- Sr3Au2Ge2 (strontium gold germanide) (C2/m, No. 12), (001) surface, 21.7 Å film: DFT-r2SCAN γ_surf 0.82 J m⁻²
- Cd4AsSe2I (100) surface (I-42m, No. 121), 15.6 Å film: HISS (remark: doubtful: it includes the strain energy of another functional's geometry) γ_surf 0.40 J m⁻²
- Fe-Co-Pt-Ni compound Fe2Co2PtNi (P-3m1, No. 164), (10-10) surface, 10.5 Å film: DFT-HSE06 (remark: doubtful: it includes the strain energy of another functional's geometry) γ_surf 1.96 J m⁻²
- Ru-Ir-Co compound RuIrCo3 (Imm2, No. 44), (010) surface, 7.1 Å film: SevenNet-0 (machine-learned potential) γ_surf 2.53 J m⁻²
- Mg2ZnO3 (magnesium zinc oxide) (Cmmm, No. 65), (010) surface, 6.4 Å film: DFT-HSE06 γ_surf 0.83 J m⁻²
- Co3Cu (P4/mmm), (110) surface, 3.5 Å film: MEAM (force field) γ_surf 1.80 J m⁻²
- Li3BrI2 (Imm2), (010) surface, 13.1 Å film: DFT-PBEsol γ_surf 0.15 J m⁻²
- Ru-Rh-Zn-Sn compound RuRhZnSn (F-43m, No. 216), (110) surface, 6.5 Å film: DFT-PBEsol γ_surf 1.78 J m⁻²
- TiNb2Mo (Fm-3m), (110) surface, 9.1 Å film: optB88-vdW (remark: doubtful: it includes the strain energy of another functional's geometry) γ_surf 2.25 J m⁻²
- Pt3Ag (R-3m), (11-20) surface, 5.5 Å film: PET-OMat-S (machine-learned potential) γ_surf 1.68 J m⁻²
- Ta-Ag compound Ta3Ag2 (I4/mmm, No. 139), (110) surface, 7.1 Å film: PET-MAD-S 1.6 (machine-learned potential) γ_surf 2.08 J m⁻²
- Ti4CO (I41md), (110) surface, 7.4 Å film: SevenNet-0 (machine-learned potential) γ_surf 1.82 J m⁻²
- hcp barium (10-10) surface (P63/mmc, No. 194), 3.8 Å film: DFT-r2SCAN γ_surf 0.37 J m⁻²
- cesium peroxide (110) surface (Cmce, No. 64), 10.6 Å film: r2SCAN+D4 γ_surf 0.28 J m⁻²
- Ta-W-Mo compound Ta3W2Mo (P2/m, No. 10), (100) surface, 8.4 Å film: EAM (force field) γ_surf 2.87 J m⁻²
- cobalt digermanide (100) surface (C2/m, No. 12), 3.6 Å film: HISS (remark: doubtful: it includes the strain energy of another functional's geometry) γ_surf 1.25 J m⁻²